Calculated properties

1. rhombohedral CeTa3S6 (R32): HSE06 calculated min. direct gap 1.59 eV
2. tetragonal Ba2HfNbO5N (P4mm): HSE06 E_form -2.90 eV atom⁻¹
3. orthorhombic ordered Cd0.5Zn0.5As2 (F222): r2SCANh (remark: without LO-TO splitting) top zone-centre optical mode 269 1/cm
4. Au2InSb (Pm): r2SCAN mass per unit volume 11.85 g/cc, ΔE vs. competing phases 43 meV/atom, cohesive energy of the solid 3.07 eV atom⁻¹, N(EF) 0.39 per eV per atom
5. rhombohedral Rb8AuIn11 (R-3c): r2SCAN electronic part of the relative permittivity at the r²SCAN level 9.79
6. (111)-oriented cubic Nb6IrAl surface (Pm-3): r2SCAN WF 3.83 eV
7. tetragonal CuPtCrO4 (P4_122): r2SCAN+U mass per unit volume 8.07 g/cc, ΔE vs. competing phases 66 meV/atom
8. monoclinic KSbP2S6 (P2_1): r2SCAN+rVV10 calculated Kane energy at the minimum direct band gap 0.00 eV
9. Be3AlTi4N7 (P3m1): isotropic Eliashberg theory in r2SCAN isotropic Eliashberg Tc 7.0 K
10. monoclinic Y4Al2O9, temperature: 300: Boltzmann equation in PET-MAD, on a structure that the potential relaxed and DFT didn't average lattice thermal conductivity at 300 K from the Boltzmann transport equation with a machine-learned potential 2.35 W/mK, MLIP-BTE lattice thermal conductivity κL in the best-conducting direction at 300 K 2.91 W/mK, Boltzmann-transport lattice thermal conductivity κl along the poorest-conducting direction at 300 K from a machine-learned force field 2.03 W/mK, MLIP-based Boltzmann-transport lattice thermal conductivity anisotropy (highest/lowest direction) at 300 K 1.44, orientation-averaged phonon thermal conductivity at 300 K excluding phonon-isotope scattering (BTE with MLIP force constants) 2.35 W/mK, phonon ⟨Γ/ω⟩ at 300 K (MLIP, BTE) 2.74 %
11. orthorhombic Cs4Al2O5 (Pnma): r2SCAN compression modulus 39 GPa
12. tetragonal Rb2TiF5 (P4/mmm): r2SCAN+rVV10 (remark: the magnetic order is undecided) largest atom-resolved magnetic moment 0.69 μB, magnetic polarization J 0.08 T